According to HSE06 hybrid DFT, a Co atom occupying an Al lattice site (next to 3 C) in Al₆C₃N₂ (R3̄m) (1 out of 18) has a calculated electronic gap between occupied and empty levels of 0.000 eV and a maximum site-projected spin moment of 1.675 Bohr magnetons. According to r2SCAN+rVV10, an O atom occupying a F lattice site in Cs₃GaF₆ (R3̄) (1 out of 24) has a calculated electronic gap between occupied and empty levels of 1.973 eV. According to sX-LDA, a neutral Al interstitial in In3AlP2As2 (P3m1) (32-atom cell) has a calculated electronic gap between occupied and empty levels of 0.000 eV. According to PBE0, an Er atom occupying a La lattice site in rhombohedral LaGaO₃ (R3̄c) (1 out of 6) has a calculated electronic gap between occupied and empty levels of 6.178 eV, a total spin moment ms of the cell of 3 Bohr magnetons and a maximum site-projected spin moment of 2.968 Bohr magnetons. According to r2SCAN meta-GGA, an Au atom occupying an In lattice site in zinc-blende InAs (F4̄3m) (1 out of 16) has a calculated electronic gap between occupied and empty levels of 0.000 eV. According to rVV10, TiSn₄Se₁₀ (P3̄m1) has a calculated electronic gap between occupied and empty levels of 0.000 eV. At the TASK level, a Te atom occupying a Cr lattice site in C40 CrSi₂ (8.33% Te doping) shows a calculated electronic gap between occupied and empty levels of 0.119 eV. At the HSE06 hybrid DFT level, Sn5Ge8Si (Cm) shows a calculated electronic gap between occupied and empty levels of 0.145 eV. At the HISS level, a neutral S vacancy (site 2 of 4) in KCr₅S₈ (C2/m) (calculated in a cell of 28 atoms) (remark: not the ground state) shows a calculated electronic gap between occupied and empty levels of 0.319 eV, a total spin moment ms of the cell of 32 Bohr magnetons and a maximum site-projected spin moment of 3.385 Bohr magnetons. At the DFT (PBEsol) level, a neutral C vacancy in RbTlC₂O₆ (R3̄) (calculated in a cell of 30 atoms) shows a calculated electronic gap between occupied and empty levels of 1.110 eV. According to HSE06+D3(BJ), a P atom occupying a Te lattice site in WMo₃Se₆Te₂ (P6̄m2) (1 out of 6) has a calculated electronic gap between occupied and empty levels of 0.000 eV. At the rev-vdW-DF2 level, a Pb atom occupying a Sn lattice site (6-fold site) in Sn₃As₂Se₆ (P3̄) (1 out of 9) shows a calculated electronic gap between occupied and empty levels of 0.035 eV.